Ba1 Mg2 Sb2 [I4/mmm, No. 139], evaluated at temperature T = 300 K by r2SCAN+rVV10 -> ω at 50% κph accumulation (100 nm grains) 66 cm-1, ω at 90% κph accumulation (100 nm grains) 251 cm-1
ScInS2 [R-3m] by HSE06 + spin-orbit coupling -> undoped Seebeck coefficient at 600 K 245 μV K⁻¹, undoped Seebeck coefficient at 900 K 146 μV K⁻¹